Simulation summary

We ran r2SCAN+rVV10 on Li3SbSe4 (Pmn2_1, orthorhombic) and found that its V/N is 25.0 Å3/atom.

We ran r2SCAN on ZnZrO3 (R3c, rhombohedral) and found that its formation energy from the elements is -2.81 eV/atom.

We ran HSE06 on Cs2HfI4Cl2 (C2/m, monoclinic) and found that its calculated electronic band gap is 3.16 eV.

We ran r2SCAN on LaBiMnO6 (P-31c, trigonal) and found that its B_0 is 138 GPa.

When Mg2CdBe2Te5 (Cc, monoclinic) is calculated with r2SCAN+rVV10, the shear modulus G is 20 GPa and the Young's modulus (Y) is 53 GPa.

We ran r2SCAN+rVV10 on Zn2VO3(AsO4) (P-3, trigonal) (spin-paired calculation) and found that its formation energy from the elements is -1.83 eV/atom.

We ran Boltzmann equation in PET-MAD, on a structure that the potential relaxed and DFT didn't on ScNiAs (F-43m, cubic) (temperature: 300) and found that its κ_C/(κ_P + κ_C) at room temperature (phonon BTE, ML potential) is 0.75 %, its Γ_4ph/Γ_total of heat-carrying modes (300 K, BTE, ML potential) is 11.0 %, its MLIP-BTE mean free path Λ_50 at 50% thermal conductivity accumulation at room temperature is 28.4 nm, its aa component of the lattice thermal conductivity tensor at room temperature (phonon Boltzmann equation, ML interatomic potential) is 10.25 W/m-K, its lattice thermal conductivity κ_b at room temperature from BTE calculations with an ML potential is 10.25 W/m-K and its κ_L,c(300 K) from MLIP + phonon BTE is 10.25 W/m-K.

We ran r2SCAN+rVV10 on HgGeF6 (R-3, rhombohedral) and found that its calculated electronic band gap is 3.40 eV.

Experimentally, MgSe (zinc blende, F-43m) has a band gap of 4.05 eV (300 K). When MgSe (P6_3/mmc, hexagonal) is calculated with HSEsol, the calculated electronic band gap is 2.90 eV.

We ran r2SCAN on Y3Ni2RhSb3 (P3m1) and found that its B_0 is 100 GPa.

We ran r2SCAN+rVV10 on Pt2Cu (P-3m1, trigonal) and found that its shear modulus G is 80 GPa and its Young's modulus (Y) is 217 GPa.

We ran DD-RSH-CAM with spin-orbit coupling on Ga2HfS4 (P3m1, trigonal) and found that its calculated DD-RSH-CAM direct–fundamental gap difference E_g,dir − E_g is 1.01 eV.

We ran r2SCAN on a (0001)-oriented W4C3O2 surface (R-3m, rhombohedral) and found that its WF is 7.22 eV.

When a neutral Mg vacancy defect in MgNiIr (Imma, orthorhombic) is calculated with PBEsol, the change in net spin moment caused by a single vacancy is 0.00 μ_B.

When CoTiTa3O10 (P4_2nm, tetragonal) is calculated with r2SCAN, the site magnetic moment (max.) is 2.09 μ_B, the saturation magnetization is 0.00 T and the energy advantage of parallel spin alignment over the best alternative arrangement is -9 meV per magnetic atom.

We ran r2SCAN on Cs2HfTa3O9F3 (P-43m, cubic) and found that its formation energy from the elements is -3.26 eV/atom.